Calculated properties

Pd8AuSn6 [R-3] / r2SCAN meta-GGA / length of lattice vector a: 7.812 Å / c: 16.44 Å
MnGaGe [P4/nmm] / r2SCAN meta-GGA / length of lattice vector a: 4.032 Å / c: 5.883 Å [experimental value: a = 3.963, c = 5.895 Å (Cu2Sb type)]
monoclinic MgSnFeF6 [C2, no. 5] / TASK / highest spin moment of any atom: 3.763 μ_B
NiAu4Cu5 [P4/mmm] / EAM (force field) / atomic volume: 13.9 Å^3/atom
Mn2CuAs2O8 [P-1], (001) surface, 12.3 Å film / r2SCAN meta-GGA / surface energy: 0.42 J/m^2
rhombohedral LaSc3O6 [R3, no. 146], neutral Cu interstitial defect, supercell size: 40 atoms, reference: pure elements / r2SCAN+D3(BJ) (remark: doubtful: it includes the strain energy of another functional's geometry) / formation energy E_f: 4.49 eV
rock-salt lutetium monosulfide [Fm-3m, no. 225], substitutional Cl impurity at the S site, 12.5% Cl doping / DFT (PBEsol) / length of lattice vector a: 5.326 Å / doped-site bond distance d_avg, averaged over the 6 nearest neighbours: 2.826 Å / change in cell volume per atom: 1.134 %
TiCr2 [Fd-3m], La substituting for Ti, 1 in 8 / r2SCAN+rVV10+SOC / ΔE_sub: 3.77 eV
hexagonal Ti4C2GeSn [P-6m2, no. 187], substitutional Mg impurity at the Sn site, 1 out of 4 / r2SCAN meta-GGA / length of lattice vector a: 3.113 Å / c: 13.42 Å / doped-site bond distance d_avg, averaged over the 12 nearest neighbours: 3.049 Å / change in cell volume per atom: -0.009 %
tetragonal Ba2Y2Bi2S(100) surface [I4/mmm, no. 139], 12.9 Å thin film / BEEF-vdW / calculated bandgap energy: 0.00 eV
rhombohedral Sc4Pd2AuGa(10-10) surface [R-3m, no. 166], 5.4 Å thin film / DFT (PBEsol) / calculated bandgap energy: 0.00 eV
tetragonal V5Mo4Rh(110) surface [P4/mmm, no. 123], 6.4 Å thin film / r2SCAN meta-GGA / surface energy: 2.88 J/m^2
rhombohedral KNaHg2Br6(11-20) surface [R-3, no. 148], 14.2 Å thin film / DFT-LDA / calculated Eg (direct): 2.401 eV
trigonal NbMo2RuN4 [P3m1, no. 156], neutral vacant Nb site, supercell size: 32 atoms, reference: pure elements / DFT (PBEsol) / formation energy E_f: 2.76 eV
tetragonal TaVMoRu [P4mm, no. 99], substitutional Re impurity at the Mo site, 1 out of 8 / HSE12s / N(E) within ~0.4 eV of EF: 0.342 states/eV per atom
orthorhombic Ca2Ir2Ni(100) surface [Immm, no. 71], 8.7 Å thin film / v2-sregTM / WF: 3.36 eV